DD-RSH-CAM (Thomas-Fermi range) gives amorphous In-Sc oxide (In:Sc = 5:1) (remark: a learned potential made the glass; not checked against measurements; this method's gaps are too wide, to judge by measurements on In-Ga-Zn oxides; larger cells give narrower gaps) a theoretical E_g including tail states of 3.77 eV. ωB97X-D3(BJ) predicts that the product complex (PC) for the abstraction InF3(g) + H(g) → InF2(g) + HF(g) (doublet state) has an entropy minus the summed entropies of the isolated reactants, all at 1 bar and 298 K of -77.6 J/(mol K), a r(F–H) for the extra bond linking the two reactants of 1.50 Å, a bond order (Mayer) of the additional F···H bonding interaction between the reactants of 0.17, a sum of Hirshfeld charges on the atoms of the first reactant of -0.16 e and a sum of atomic spin populations over the first reactant of 1.00.